compound	space group	case	theory	remark	result
Nb5Pb	Cmmm	+2.4% shear strain between [001] and [100]	WC	-	density of states within about 0.2 eV of the Fermi level 0.871 states/eV per atom
Mg2MnSe3	Imm2	-	PBEsol	-	mean electron effective mass 1.78 electron masses
Pb4SeSnTe4	I4/mmm	-	SevenNet-l3i5 (machine-learned potential)	-	volume 34.0 Å³ per atom
DyPbPd2	Fm-3m	-	LDA	-	net magnetic moment 1.32 μB per atom
HgTe5Zn4	R3m	+2% uniaxial strain along [0001]	PBEsol	-	mean electron effective mass 0.04 electron masses
BiO6Ru2	P-31m	+3% biaxial strain in the (0001) plane	SevenNet-0 (machine-learned potential)	-	energy relative to the unstrained cell 11.08 meV/atom; mean in-plane stress, positive in tension 4.999 GPa
Al3GaO8Tl	Cm	-	MACE-MPA-0 (machine-learned potential)	-	lowest optical phonon at the zone centre (negative if imaginary) 85.58 cm⁻¹
Co4Ga	I4/m	-3.6% biaxial strain in the (001) plane	PBEsol	-	net magnetic moment 1.03 μB per atom
AlLa4NO8Si	P2_1/c	-	HSE06	-	calculated smallest direct gap 5.069 eV; shear modulus (Hill average) 57.29 GPa; Young's modulus (Hill average) 148.5 GPa; Poisson's ratio (Hill average) 0.296; longitudinal speed of sound in a polycrystal 6.082 km/s; transverse speed of sound in a polycrystal 3.273 km/s
RuCuAl3	I4mm	+2.25% shear strain between [110] and [001]	PBEsol	-	density of states within about 0.2 eV of the Fermi level 0.265 states/eV per atom; energy relative to the unstrained cell 2.245 meV/atom; shear stress 2.368 GPa
HfMg4Sc6Zr	I4/mmm	-2% biaxial strain in the (001) plane	r2SCAN	-	lattice constant a 4.520 Å; lattice constant c 27.32 Å; density 3.789 g/cm³; mean distance to the nearest neighbour 3.182 Å; shortest distance from Mg to its first shell of neighbours 3.192 Å; longest distance from Mg to its first shell of neighbours 3.261 Å
Ba3CaO9Pb2	P-3m1	-	MACE-MPA-0 (machine-learned potential)	without LO-TO splitting	highest zone-center phonon frequency 536 cm⁻¹